{"compound": "VFe₃Ni₁₂", "space_group": "P4/mmm", "method": "r²SCAN", "formation energy [eV/atom]": -0.14}
{"compound": "3R-tantalum carbosulfide", "space_group": "R3̄m", "method": "optB86b-vdW", "formation energy [eV/atom]": -1.02}
{"compound": "Tl₄As₂S₅", "space_group": "Cm", "method": "r2SCAN+rVV10", "formation energy [eV/atom]": -0.33}
{"compound": "CaIr₂O₆", "space_group": "P3̄1m", "method": "r²SCAN", "formation energy [eV/atom]": -1.40}
{"compound": "Ag3PTe4", "space_group": "P21", "system": "no spin", "method": "r2SCAN+rVV10", "formation energy [eV/atom]": 0.03}
{"compound": "BeCdGe₂P₄", "space_group": "I4̄", "method": "r2SCANh", "formation energy [eV/atom]": -0.22}
{"compound": "Gd₂Zr₂N₃", "space_group": "C2/m", "method": "r²SCAN", "formation energy [eV/atom]": -1.60}
{"compound": "MoIn3Al8Sb12", "space_group": "P1", "method": "r2SCAN+rVV10", "formation energy [eV/atom]": -0.10}
{"compound": "TlNi₈B₁₅O₃₂", "space_group": "P1", "method": "r2SCAN+U", "formation energy [eV/atom]": -2.10}
{"compound": "BaLaPd₂Sb₂", "space_group": "P3̄m1", "method": "r2SCAN+rVV10", "formation energy [eV/atom]": -1.16}
{"compound": "MgTiNi", "space_group": "P4/nmm", "method": "r²SCAN", "formation energy [eV/atom]": -0.23}
{"compound": "PaSc₃Ru₃", "space_group": "R3m", "method": "r²SCAN", "formation energy [eV/atom]": -0.61}
{"compound": "Ca₈BiIn₁₅O₃₂", "space_group": "R3̄m", "system": "NM calculation", "method": "r2SCANh", "formation energy [eV/atom]": -2.21}
{"compound": "Ag₂CdGeSe₂S₂", "space_group": "C2", "method": "r2SCAN+rVV10", "formation energy [eV/atom]": -0.38}
{"compound": "BaGeTeO₆", "space_group": "P312", "method": "r2SCAN+rVV10", "formation energy [eV/atom]": -2.02}
{"compound": "TmNiIn4", "space_group": "Cmcm", "method": "r²SCAN", "formation energy [eV/atom]": -0.37}